Computed values

rev-vdW-DF2//r2SCAN+rVV10 predicts that the reaction MoO2Cl2 → MoO2Cl* + Cl* at a full inhibitor layer of 3-hexyne (bound by hexyne → C6H9* + ½ H2; 2.7 per nm²) on pristine Cu(111) (1.48 nm² supercell) (remark: not checked against measurements) has an E_TS − E(separated reactants) of -0.79 eV, a ΔE_TS = E_TS(with inhibitor) − E_TS(without inhibitor), best site on each surface of -0.03 eV and an energy of the adsorbed products relative to the separated reactants of -0.78 eV.
r2SCAN on r2SCAN+rVV10 geometries predicts that the reaction Si-O + H2 → Si-H + H-O of one molecule with one Si-O bond in porous methylated silica glass (SiCOH) containing two CH3 groups per three Si (modeled by Si27C18O45H54) (one 1.64 Å bond screened for low saddle-point and product energies, nearest neighbours 3 O plus 1 C for the attacked Si and 2 Si for the leaving O, whose bond angle is 128°) (remark: barely checked against measurements; the glass is a bond-switching model; probably about 0.2 eV too low, to judge by coupled cluster on molecules) has a TS energy (relative to the isolated molecule and bare glass) of 2.57 eV and a barrier height from the molecule's lowest-energy configuration adjacent to the bond of 2.44 eV.
rev-vdW-DF2//r2SCAN+rVV10 gives the reaction O-[C4H12NSi]* + MoOCl4 → O-MoCl4(O[C4H12NSi])* at a full inhibitor layer of bis(dimethylamino)dimethylsilane (bound by SiMe2(NMe2)2 + H* → SiC4H12N* + C2H7N; 1.8 per nm²) on amorphous Al2O3 with 7.2 OH per nm² (1.11 nm² cell) (remark: not checked against measurements; from a constrained structure, not a true saddle; one patch of a glass that a learned potential made; the slab has a lower form) an E_TS − E(separated reactants) of 0.79 eV and an activation energy E_a referenced to the adsorbed state of 1.46 eV.
optB88-vdW//r2SCAN+rVV10 predicts that the reaction O-H* + HfCp2Cl2 → O-Hf(C5H5)2Cl* + HCl (HfCp2Cl2 = dichlorobis(cyclopentadienyl)hafnium) at a full inhibitor layer of aniline (bound by aniline + OH* → C6H6N* + H2O; 4.2 per nm²), less one molecule per cell, on a-HfO2 with a surface OH coverage of 6.7 per nm² (1.19 nm² supercell) (remark: not checked against measurements; from a constrained structure, not a true saddle; one patch of a glass that a learned potential made) has an E_TS − E(separated reactants) of 0.57 eV, an activation energy E_a referenced to the adsorbed state of 1.68 eV and a ΔE_TS = E_TS(with inhibitor) − E_TS(without inhibitor), best site on each surface of 1.25 eV.